Simulation summary

formula & space group & theory & result & experimental value \\
\hline
ScSiS & P4/nmm, no. 129 & linear response in PBEsol & λ 0.38 & - \\
rock-salt NiO & - & DFT-r2SCAN & formation energy from the elements -1.17 eV per atom & formation enthalpy = -58.4 kcal/mol (NaCl type, 298 K) \\
CaGeSe$_2$ & Pm, no. 6 & DFT-HSE06 & computed minimum direct energy gap 1.14 eV & - \\
ZnVO$_2$(PO$_4$) & P1, no. 1 & DFT-r2SCAN & mass per unit volume 3.06 g/cm3 & - \\
K$_4$Al$_3$Si$_3$O$_{12}$Cl & P$\bar{4}$3n, no. 218 & DD-r²SCANH & E$_g$^dir − E$_g$ (DD-r2SCANH) 0.00 eV & - \\
ErBiO3 & R3c & DFT-r2SCAN & static dielectric constant κ 25.9 & - \\
YAlF6 & R-3 & DFT-HSE06 & computed minimum direct energy gap 9.87 eV & - \\
NbIrSr$_{2}$O$_{6}$ & I4/m, #87 & DFT-r2SCAN & electronic dielectric constant 6.63 & - \\
BiSBr & C2/m, no. 12 & r²SCAN+rVV10 & mass per unit volume 6.34 g/cm3; formation energy with respect to competing phases 30 meV atom⁻¹; cohesive energy per atom 2.99 eV per atom & BiSBr (Pnma): density = 6.83 g/cm³ (298 K, X-ray) \\
BaB2S4 & I422 & r²SCAN+rVV10 & mass per unit volume 3.22 g/cm3; formation energy with respect to competing phases 33 meV atom⁻¹; cohesive energy per atom 5.01 eV per atom & - \\
Tl$_2$Cr$_2$O$_7$ & P$\bar{1}$, no. 2 & r²SCAN+rVV10 & formation energy from the elements -1.64 eV per atom & - \\
Ni$_2$ScSbO$_6$ & R3, no. 146 & r²SCAN+U & magnetization M 0.00 μB per atom & - \\